Q: What does B3LYP-D4/C-PCM with 12 explicit outer waters give for [Ir(OH)2(H2O)4]²⁺(aq) (octahedral, doublet)?
A: The mean bond length from Ir to hydroxide is 1.935 Å, the mean bond length from Ir to water is 2.062 Å, the mean number of hydrogen bonds donated to the outer waters is 9.3 and the mean number of hydrogen bonds accepted from the outer waters is 3.7.